formula; theory; remark; result
B2 on Ru(10-15); rev-vdW-DF2; some starts fell apart, so it may be short-lived; "shortest interfacial B–Ru bond, adsorbate B to surface Ru 1.94 Å; B-B bond length of the adsorbed species 1.63 Å"
BO adsorbed on Al-terminated RuAl(100); rev-vdW-DF2; -; "shortest interfacial B–Ru bond, adsorbate B to surface Ru 1.95 Å; shortest interfacial B–Al bond, adsorbate B to surface Al 2.13 Å; shortest interfacial O–Al bond, adsorbate O to surface Al 2.00 Å; B-O bond length of the adsorbed species 1.30 Å"